Within rev-vdW-DF2, Ge8S2Se5Te (Pm) is found to have a cell length a of 8.797 Å, a unit-cell edge length b of 3.884 Å, a lattice constant c of 10.99 Å, a ρ$_{calc}$ of 5.162 g cm⁻³, a ⟨d$_{NN}$⟩ of 2.553 Å and a conventional unit cell angle β of 90.45 °.